Calculated properties

r2SCAN meta-GGA predicts that Zn_Hf defect near the interface between amorphous HfO2 and the amorphous In3GaZn2O8 beneath it (site in the amorphous HfO2 film, 0.9 Å off interface 2, CN = 8 (O)) (remark: one site in one model; a metastable level in HSE06; the glass itself may hold the carrier; includes a wider rearrangement of the stack; involves a charge at which the stack's own anions bond to each other; the same calculation in HSE06 missed its lab check) has a transition level above valence band of amorphous In3GaZn2O8 (+1/0) of 0.16 eV and a transition level above valence band of amorphous In3GaZn2O8 (0/-1) of 0.86 eV.

r2SCAN meta-GGA gives N replacing O, plus added H, near the interface of an amorphous Al2O3 layer on amorphous In3GaZn2O8 (d_int = 2.4 Å (in a-In3GaZn2O8, from interface #1)) (remark: one site in one model; one charge is only metastable; the glass itself may hold the carrier; the passivant doesn't stay bonded at the defect; the same calculation in HSE06 missed its lab check) a transition level above valence band of amorphous In3GaZn2O8 (+1/0) of -0.25 eV.